crystal  symmetry  theory  result
Au2 Br6 Se1  No. 15  r2SCAN+rVV10  gold 5d occupation number per atom 9.7; DOS-weighted average of E − E_VBM over occupied Au 5d states -2.46 eV; selenium 4p occupation number per atom 3.2; bromine 4p occupation number per atom 5.2; DOS-weighted average of E − E_VBM over occupied Br 4p states -2.72 eV
As3 Ca2 Mg2 Ni1  No. 194  r2SCAN  nickel 3d occupation number per atom 9.0; occupied Ni 3d band center relative to the Fermi level -1.29 eV; arsenic 4s occupation number per atom 1.8; occupied As 4s band center relative to the Fermi level -10.64 eV; arsenic 4p occupation number per atom 4.8; occupied As 4p band center relative to the Fermi level -2.52 eV
Zr5Cd3  P4/mmm  r2SCAN  zirconium 4d occupation number per atom 3.3; occupied Zr 4d band center relative to the Fermi level -1.43 eV; cadmium 4d occupation number per atom 9.9; occupied Cd 4d band center relative to the Fermi level -8.93 eV
Cl8 Cs1 Ge2 Y1  No. 2  r2SCAN+rVV10  chlorine 3p occupation number per atom 5.4; DOS-weighted average of E − E_VBM over occupied Cl 3p states -1.95 eV
ReAl12  Im-3  r2SCAN  rhenium 5d occupation number per atom 6.5; occupied Re 5d band center relative to the Fermi level -2.86 eV; aluminum 3p occupation number per atom 2.1; occupied Al 3p band center relative to the Fermi level -4.18 eV
Cs6 O1 Te2  No. 225  r2SCAN+rVV10  cesium 5p occupation number per atom 5.9; DOS-weighted average of E − E_VBM over occupied Cs 5p states -8.68 eV; oxygen 2p occupation number per atom 5.4; DOS-weighted average of E − E_VBM over occupied O 2p states -0.62 eV; tellurium 5s occupation number per atom 1.8; DOS-weighted average of E − E_VBM over occupied Te 5s states -8.92 eV
Ba1 Cu1 Sr2  No. 52  r2SCAN  barium 5p occupation number per atom 6.0; occupied Ba 5p band center relative to the Fermi level -14.56 eV; copper 3d occupation number per atom 9.9; occupied Cu 3d band center relative to the Fermi level -3.05 eV
Cr1 Cu3 Se4  No. 121  r2SCAN  copper 3d occupation number per atom 9.6; occupied Cu 3d band center relative to the Fermi level -2.23 eV; chromium 3d occupation number per atom 4.8; occupied Cr 3d band center relative to the Fermi level -2.24 eV; selenium 4p occupation number per atom 4.7; occupied Se 4p band center relative to the Fermi level -3.31 eV
BaInSi  P63/mmc  r2SCAN  silicon 3p occupation number per atom 3.3; occupied Si 3p band center relative to the Fermi level -2.49 eV
Ga3 Ge1 Rh4 Y2  No. 115  r2SCAN  yttrium 4d occupation number per atom 1.8; occupied Y 4d band center relative to the Fermi level -2.67 eV; rhodium 4d occupation number per atom 8.4; occupied Rh 4d band center relative to the Fermi level -2.64 eV; gallium 4s occupation number per atom 1.1; occupied Ga 4s band center relative to the Fermi level -7.06 eV
Bi6 Cr1 O12  No. 148  r2SCAN  oxygen 2p occupation number per atom 4.9; DOS-weighted average of E − E_VBM over occupied O 2p states -2.86 eV
Co1 Ga4 La1 Ni2  No. 166  r2SCAN  lanthanum 5d occupation number per atom 2.1; occupied La 5d band center relative to the Fermi level -1.99 eV; lanthanum 4f occupation number per atom 0.1; occupied La 4f band center relative to the Fermi level -1.33 eV; cobalt 3d occupation number per atom 7.9; occupied Co 3d band center relative to the Fermi level -2.10 eV
Ge1 Mn1 Pt1  No. 187  r2SCAN  germanium 4p occupation number per atom 3.1; occupied Ge 4p band center relative to the Fermi level -4.53 eV
Ga2 La1 Mg1 Pt4  No. 166  r2SCAN  gallium 4s occupation number per atom 1.2; occupied Ga 4s band center relative to the Fermi level -7.31 eV; gallium 4p occupation number per atom 2.4; occupied Ga 4p band center relative to the Fermi level -3.93 eV
Mn2 P2 Sr1  No. 139  r2SCAN  manganese 3d occupation number per atom 5.6; DOS-weighted average of E − E_VBM over occupied Mn 3d states -3.09 eV; phosphorus 3p occupation number per atom 4.5; DOS-weighted average of E − E_VBM over occupied P 3p states -3.26 eV
Ag2 La2 O2 S1 Te1  No. 99  r2SCAN  oxygen 2p occupation number per atom 4.7; DOS-weighted average of E − E_VBM over occupied O 2p states -3.37 eV; tellurium 5s occupation number per atom 1.8; DOS-weighted average of E − E_VBM over occupied Te 5s states -10.93 eV; tellurium 5p occupation number per atom 4.7; DOS-weighted average of E − E_VBM over occupied Te 5p states -2.23 eV